Computed values

r²SCAN run on Al6Au2Ba2Si3 (I4mm) finished: near-Fermi-level density of states (DOS, window half-width ≈ 0.4 eV) = 0.300 states/eV per atom
HSE run on SnAg7 (Fm-3m) (remark: doubtful) finished: near-Fermi-level density of states (DOS, window half-width ≈ 0.4 eV) = 0.247 states/eV per atom
r²SCAN+SOC run on BiSn3Cu4 (Pmm2), Bi-site Cd (CdBi), 1 of 4 replaced finished: near-Fermi-level density of states (DOS, window half-width ≈ 0.4 eV) = 0.326 states/eV per atom
HSE run on FeMn2Sr3O9 (P3m1), Sr-site Sc (ScSr) (site 2 of 3), 1 of 9 replaced finished: near-Fermi-level density of states (DOS, window half-width ≈ 0.4 eV) = 0.084 states/eV per atom, DOS spin polarization near EF = 91.21 %, total spin magnetic moment of the cell = 13 μB, maximum local spin moment = 3.686 μB
LAK run on MoZr2B6 (P6/mmm) finished: near-Fermi-level density of states (DOS, window half-width ≈ 0.4 eV) = 0.319 states/eV per atom
AM05 run on Ge2Si13C (Cm) finished: near-Fermi-level density of states (DOS, window half-width ≈ 0.4 eV) = 0.067 states/eV per atom
GGA-PBEsol run on gamma titanium aluminide, Al-site In (InAl), 1 of 16 replaced finished: near-Fermi-level density of states (DOS, window half-width ≈ 0.4 eV) = 0.881 states/eV per atom
MVS run on Al3RhMg2 (P63/mmc) finished: near-Fermi-level density of states (DOS, window half-width ≈ 0.4 eV) = 0.374 states/eV per atom